First-principles data

SevenNet-l3i5 (machine-learned potential) run on CsVBr₃ (space group #194) (remark: not the ground state) finished: enthalpy of formation = -1.35 eV/atom
DFT-PBE run on Pb₃CdS₄(112̄0) (space group #166), 10.4 Å film finished: IP = 4.75 eV
DFT-PBE run on rock salt scandium(III) nitride(001), 15.8 Å film finished: electron work function = 3.58 eV
DFT-r2SCAN run on ScAuSi (space group P-6m2), In substituting for Au, 1 in 8 finished: cell parameter a = 4.251 Å, cell parameter along the c axis = 6.946 Å, mean dopant–neighbour distance over the 3 closest atoms = 2.630 Å, atomic volume change ΔΩ/Ω0 = 2.272 %
DFT-PBEsol run on NiAg (space group #166) finished: mean carrier speed at the Fermi energy = 3.063 10⁵ m/s
DFT-r2SCAN run on CaAsP2 (space group C2/m) finished: mean nearest-neighbour (NN) distance of arsenic for a coordination number of 2 = 2.316 Å, mean nearest-neighbour (NN) distance of phosphorus for a coordination number of 2 = 2.265 Å
PBE+D3 run on thortveitite-type cadmium diarsenate(110), 16.7 Å film finished: electron affinity = 5.46 eV
DFT-PBE run on ZnSiN₂ (zinc silicon nitride) (space group #156), (112̄0) facet, 4.6 Å film finished: E_surf = 1.22 J m⁻²
r2SCAN+rVV10 run on HfTi2N3 (space group P2/m), C substituting for N (site 4 of 4), 1 in 12 finished: density of states within about 0.4 eV of the Fermi energy = 0.376 states/eV per atom
DFT-PBEsol run on hcp copper(101̄1), 3.9 Å film finished: density of states within about 0.2 eV of the Fermi energy = 0.346 states/eV per atom
DFT-PBEsol run on ZrTiN2 (space group P4/mmm), (110) surface, 11.0 Å film finished: E_surf = 1.46 J m⁻²
DFT (LDA) run on ScZnAlO₄ (space group #160) finished: CBM effective mass = 0.71 m0